Simulation summary

With GGA-PBE, we obtain for YTi<sub>2</sub>Si<sub>2</sub> (P-3m1) a magnetic moment of 0.4 μ_B/atom.
Calculations on TiCo<sub>2</sub>Ni (P4/mmm) with optB88-vdW yield a magnetic moment of 0.4 μ_B/atom.